Simulation summary

## Gd0.75La1.25CuO4 (I4/mmm), random alloy
r2SCAN results
formation energy per atom: -2.87 eV/atom